Simulation summary

LDA (VWN) gives the (001) surface of CaPdIn$_2$ (Cmcm) (7.7 Å thick film) a theoretical band gap of 0.00 eV. r2SCAN+SOC gives a La-for-Sc substitution in Sc$_3$Ir$_2$Ga$_3$ (P31m) (1 of 9 replaced) a density of states within about 0.4 eV of the Fermi level of 0.485 states/eV per atom. HSE12 gives Mn substituting for Cu in AgCuAl6 (Fm-3m) (1 in 4) a density of states within about 0.4 eV of the Fermi level of 0.326 states/eV per atom, a net spin moment of the cell of 3.947 μB and a largest spin moment on one atom of 4.246 μB. PBEsol predicts that CaZr$_2$Ir$_2$ (Fmmm) has a density of states within about 0.4 eV of the Fermi level of 0.649 states/eV per atom. HSE06 gives the (110) surface of RuPdGa$_2$ (Fm$\bar{3}$m) (8.5 Å thick film) a theoretical band gap of 0.00 eV. r2SCAN gives a neutral vacancy on the O sublattice (site 1 of 2) in Cs$_3$NbO$_8$ (I$\bar{4}$2m) (pure-element reservoirs, 24-atom supercell) a formation energy of -0.07 eV. HSE06 gives the (001) surface of VMo$_2$ (I4/mmm) (18.4 Å thick film) a work function of 3.91 eV. PET-MAD-S 1.6 (machine-learned potential) gives the (100) surface of RbCuFCl2 (I4/mcm) (3.6 Å film) a surface energy of 0.26 J/m². r2SCAN gives the (100) surface of YScCr$_2$O$_8$ (I$\bar{4}$m2) (6.9 Å thick film) an ionization potential of 5.46 eV. HSE06 gives Sb substituting for Se (site 3 of 4) in Ta3RuSe8 (Cm) (1 in 16) (remark: doubtful: it includes the strain energy of another functional's geometry) a substitution energy of 2.11 eV. PBEsol gives Mg3Ga2Al (Ibam) a lowest optical phonon at the zone centre (negative if imaginary) of 78.34 cm⁻¹. HSE06 predicts that the (10$\bar{1}$0) surface of WCr$_2$ (P6$_3$/mmc) (8.2 Å thick film) has a theoretical band gap of 0.00 eV.